DFT results

We ran PBEsol on a neutral Y_Al center (5-fold site) in intermetallic Y2PdAuAl4 (Amm2) (32-atom host supercell) and found that its average DOS within approximately ±0.4 eV of the Fermi level is 0.383 states/eV per atom.
We ran r2SCAN on an intermetallic CaPt2Ga2(100) slab (I4/mmm) (8.2 Å slab) and found that its average nearest-neighbour interatomic distance is 2.614 Å, its slab thickness d between the centres of the outermost atoms is 6.250 Å and its shortest interatomic distance d_min is 2.481 Å.
We ran BEEF-vdW on a neutral Al_Fe center (next to 8 Fe) in intermetallic Fe3Al (Fm-3m) (32-atom host supercell) and found that its average DOS within approximately ±0.4 eV of the Fermi level is 1.005 states/eV per atom, its spin polarization around the Fermi energy is -48.36 %, its total spin moment ms of the cell is 45.7 μB and its maximum site-projected spin moment is 2.460 μB.
We ran PET-OMat-S (machine-learned potential) on Ca4GeS5 (I4) and found that its G_VRH is 35.55 GPa, its Hill Young's modulus EH is 87.32 GPa, its single-crystal elastic constant C11 is 115.5 GPa, its single-crystal elastic constant C12 is 27.71 GPa, its single-crystal elastic constant C13 is 20.06 GPa and its single-crystal elastic constant C33 is 115.5 GPa.
We ran HSE06 on tetragonal PbTiO3 (P4mm) and found that its computed largest eigenvalue gap in the neighborhood of the Fermi level is 3.057 eV and its computed HOMO-LUMO energy gap ΔEHL is 3.057 eV.
We ran HSE06 on the (001) facet of MgTl2Cl4 (magnesium thallium chloride) (C2/m) (15.1 Å slab) and found that its computed smallest valence-to-conduction band gap at the same k-point is 4.691 eV.
When intermetallic Mg4IrPtIn2 (P-6m2) is calculated with HSE06, the average DOS within approximately ±0.2 eV of the Fermi level is 0.431 states/eV per atom.
When the (100) surface of Sr2Fe2OSe2F2 (I4/mmm) (4.0 Å film) is calculated with HSE06 (remark: doubtful: it includes the strain energy of another functional's geometry), the surface energy is 0.60 J m⁻².
We ran r2SCAN on a sheet of HfNbSn2S8 and found that its unit cell dimension a is 3.591 Å, its lattice parameter b is 12.70 Å and its vertical distance between the top and bottom atoms is 3.045 Å.
When a Sc_Ca center (site 3 of 3) in Ca5Ga2N4 (calcium gallium nitride) (P2_1/c) (1 in every 20 substituted) is calculated with HSE06, the maximum site-projected spin moment is 0.038 μB.
When Mg2YNi (Cmcm) is calculated with TM (remark: doubtful: it includes the strain energy of another functional's geometry), the formation energy is -0.18 eV/atom.
We ran PBEsol on a Mg2ZnS2Se(100) slab (Cmc2_1) (6.0 Å slab) and found that its surface energy is 0.62 J m⁻².
We ran r²SCAN+D3(BJ) on a neutral Ti_i center in Ti4C2AsP (P-6m2) (32-atom simulation cell, with respect to the elemental phases) and found that its formation energy is 3.63 eV.
When intermetallic Ir2CoPt (R3m) is calculated with HSE06, the average DOS within approximately ±0.4 eV of the Fermi level is 0.612 states/eV per atom, the spin polarization around the Fermi energy is 0.91 % and the maximum site-projected spin moment is 2.293 μB.
We ran PBEsol on the (010) surface of TiWNi2Si2 (P21/m) (9.0 Å film) and found that its workfunction is 4.72 eV.
We ran PBEsol on a Ba_W center in hexagonal WSi2 (P6_222) (1 in every 9 substituted) and found that its computed HOMO-LUMO energy gap ΔEHL is 0.000 eV.